Computed values

crystal; system; functional; remark; result
clean TiN(100); "reaction [C6H6N]* + GaMe3 → Me* + [C6H6N]GaMe2 (GaMe3 = trimethylgallium) at a full inhibitor layer of aniline (bound by aniline → C6H6N* + ½ H2; 4.5 per nm²), less one molecule per cell,, lateral cell area 1.78 nm², under 10 Pa of gas"; transition-state theory on optB88-vdW//r²SCAN+rVV10; "not checked against measurements; with estimated vibrations"; "Arrhenius parameter Ea for the rate constant from the adsorbed state at 250 °C 0.94 eV; log10 k_fwd (k_fwd in s⁻¹, adsorbed reactant) at 250 °C 1.6; base-10 logarithm of the reverse rate coefficient in s⁻¹ at 250 °C 12.2; −kB d ln k_des/d(1/T) of the gaseous product at 250 °C 1.42 eV; log10 of the desorption rate constant of the gaseous product in s⁻¹ at 250 °C 6.1; log10 of the reactive sticking probability at 250 °C -13.0"
hydroxylated α-cristobalite SiO₂(101) (4.9 single silanols/nm²); reaction O-H* + Mo(PhEt)2 → O-Mo(PhEt)(PhEt·H)* (Mo(PhEt)2 = bis(ethylbenzene)molybdenum), lateral cell area 1.63 nm², under 10 Pa of gas; transition-state theory on optB88-vdW//r²SCAN+rVV10; "r2SCAN+rVV10 missed its lab check on sticking probabilities; a lower path may exist"; "Arrhenius parameter Ea for the rate constant from the adsorbed state at 250 °C 1.23 eV; log10 k_fwd (k_fwd in s⁻¹, adsorbed reactant) at 250 °C -0.1; base-10 logarithm of the reverse rate coefficient in s⁻¹ at 250 °C 4.0; log10(forward TOF / s⁻¹) at 250 °C, without the back reaction -3.5"